Compound  Space group  Case  Theory  Result
ullmannite-type IrBiTe  -  temperature: 300  Boltzmann equation in r²SCAN+rVV10  mean lattice thermal conductivity at 300 K by the Boltzmann equation in r2SCAN 13.66 W/(m K); lattice thermal conductivity in its worst direction at 300 K by the Boltzmann equation in r2SCAN 13.66 W/(m K); ratio of the best direction's lattice thermal conductivity to the worst's at 300 K by the Boltzmann equation in r2SCAN 1.00; mean width of the phonons, as a share of their frequency, at 300 K by the Boltzmann equation in r2SCAN 0.26 %; share of the lattice thermal conductivity that is tunnelling between modes at 300 K by the Boltzmann equation in r2SCAN 0.47 %
V3O7  I4/mmm  -  r²SCAN  calculated band gap 0.0 eV
CuAgBaSiTe4  P3_1  temperature: 400  Boltzmann equation in the hybrid HSE06  mean lattice thermal conductivity at 400 K by the Boltzmann equation in HSE06 0.46 W/(m K); lattice thermal conductivity in its worst direction at 400 K by the Boltzmann equation in HSE06 0.43 W/(m K); ratio of the best direction's lattice thermal conductivity to the worst's at 400 K by the Boltzmann equation in HSE06 1.08; mean width of the phonons, as a share of their frequency, at 400 K by the Boltzmann equation in HSE06 7.24 %; share of the lattice thermal conductivity that is tunnelling between modes at 400 K by the Boltzmann equation in HSE06 35.65 %
SnCa6S8  Fm-3m  -  HSE  calculated least direct gap 2.23 eV; density 2.81 g/cm³; energy above competing phases 11 meV/atom
ZrZn  Pm-3m  -  r²SCAN  formation energy -0.3 eV per atom
Ga4Hg2GeSiP8  P2  (101) surface plane  r²SCAN  surface energy 0.7 J/m²
TiSiO4  I4_1/amd  -  r²SCAN+U  bulk modulus 246 GPa
Sn3Fe2Sb  Fmm2  (001) surface plane  r²SCAN  surface energy 0.6 J/m²
NiRaO3  P4mm  -  r²SCAN  density 8.70 g/cm³; cohesive energy 4.44 eV/atom
V2CoK2RbO8  C2/m  -  HSE  calculated band gap 2.6 eV
Cu8La3Ca5O16  P4/mmm  -  r²SCAN+U  shear modulus 62 GPa; Young's modulus 162 GPa
In2Cu2Pd5  Cmcm  spin-orbit: if heavy  r²SCAN  resistivity at 300 K of a square wire 8 nm wide in r2SCAN, with any correction for spin-orbit coupling 17.3 μΩ cm